{"compound": "low-density amorphous InGaZnO₄ (4.75 g/cm³)", "system": "In atom (neighbours O at 2.13, 2.15, 2.15, 2.24, 2.29 and 2.50 Å; nearest metal Ga at 3.09 Å; 2.07 Å from the defect) at an O vacancy (charge +1; the missing O was bonded to 1 In, 1 Ga and 2 Zn; nearest metals Ga at 2.0 Å, In at 2.1 Å, Zn at 2.7 Å, Zn at 2.8 Å and In at 3.3 Å)", "method": "HSE06 on r2SCAN geometries", "remark": "a learned potential made the glass; this form is never the stable one in HSE06", "s contribution to the local spin moment in the PAW sphere [electrons]": 0.004, "p-orbital spin population in the atom's PAW sphere [electrons]": 0.001, "d-projected spin population within the atomic PAW sphere [electrons]": 0.001}